Simulation summary

When YMnNi$_{4}$ (space group #216) is calculated with PBEsol+DMFT, the maximum long-time d-shell magnetic moment in the paramagnetic phase is 3.859 μB and the highest instantaneous on-site magnetic moment of the d electrons is 3.954 μB.
When a $\mathrm{Vac_{Ni}}^{0}$ center (next to 1 Si and 7 V) in V$_{3}$CoNi$_{2}$Si$_{3}$ (space group #156) (36 atoms/cell) is calculated with PBEsol+DMFT, the maximum long-time d-shell magnetic moment in the paramagnetic phase is 1.510 μB and the highest instantaneous on-site magnetic moment of the d electrons is 2.342 μB.